clean (0001) face of Al₂O₃ in the alpha phase, surface Al atom (bonded to 3 O, and to N of the adsorbate; 0.4 Å above the adsorbate-free surface's top heavy atom; one of 2 alike) beside the adsorbed product of the step Hf(NEtMe)4 → Hf(NEtMe)3* + NEtMe*, surface coverage 0.73 nm⁻² / HSE06 ΔSCF on r2SCAN+rVV10 geometries (remark: its lab check passed, but had no case like this; its calibration, in a metal, may not carry over; the product may have lower forms) / Al 2p3/2 core-level binding energy (CLBE, from the surface's pre-adsorption vacuum level, aligned to one measured peak) 78.06 eV